Compound; Space group; Case; Functional; Mean atomic volume [Å^3/atom]
Pt2 Si4 Zr3; C2/m; (010)-plane biaxial strain: +1.5%; r2SCAN; 17.0